Si monovacancy in the vicinity of the Si₀.₇₅Ge₀.₂₅(110)/SiO₂ interface with Si₀.₇₅Ge₀.₂₅ biaxially strained to the Si lattice parameter, 2.9 Å from interface 1 on the Si₀.₇₅Ge₀.₂₅ side
functional: TASK
remark: one site in one model; a metastable level in HSE06; the carrier is trapped on other atoms nearby; the same calculation in HSE06 missed its lab check
ε(-1/-2) − E_VBM, Si₀.₇₅Ge₀.₂₅: 0.47 eV